Compound & Case & Functional & Mean length of the stretching bonds [Å] \\
\hline
(101)-oriented alpha-cristobalite SiO2 with 4.9 Q3 Si-OH surface sites per nm² & band of the Si-O stretch of OH bonded to Si (mixed with the bend of OH bonded to Si; motion of the slab's own bonds; 9 modes per cell) at the reacting site before the step O-H* + Si(nPr)(OMe)3 → O-Si(nPr)(OMe)2* + MeOH, 1.6 nm² cell & rev-vdW-DF2 & 1.645 \\